trigonal CsK2Br3 [P-3m1] by DFT (PBEsol) → lowest zone-centre optic mode frequency (negative when imaginary) 45.08 cm-1, average high-frequency dielectric constant 2.653, n_avg (long-wavelength limit, mean over directions) 1.629, Δn (n_e − n_o) 0.007